Simulation summary

W2Mo3S2Se8 [Cm], sheet, 1 layer / HSE12s / ionization energy: 5.73 eV
K2MgGeS4 [C2], (1 0 0) facet, 10.6 Å thick / rMS-RPBEl / ionization energy: 5.60 eV
Cs4ZnAs2 [R-3m], (11-20) facet, 6.2 Å thick / r²SCAN / ionization energy: 1.61 eV
rhombohedral BaBiO3, (10-10) facet, 7.1 Å thick / GGA-PBEsol / ionization energy: 5.07 eV
Hf2CSe [R3m], (11-20) facet, 5.1 Å thick / GGA-PBEsol / ionization energy: 3.56 eV
monoclinic Ba2BiSbO6, (0 1 0) facet, 12.0 Å thick / HSE / ionization energy: 5.61 eV
Ca4ZnO5 [I4], (110) surface, 10.4 Å film / GGA-PBEsol / ionization energy: 3.61 eV
CsGaP [Immm], (100) surface, 7.7 Å film / GGA-PBEsol / ionization energy: 3.56 eV